r²SCAN-D4//ωB97X-D3(BJ) gives the gas-phase dissociative ionization e⁻ + acac → CH3CCHC(O)CH3⁺ + O + 2 e⁻ (parent molecule: the neutral radical of the acetylacetonato ligand) (remark: not checked against measurements) a thermochemical threshold at 0 K of 12.90 eV.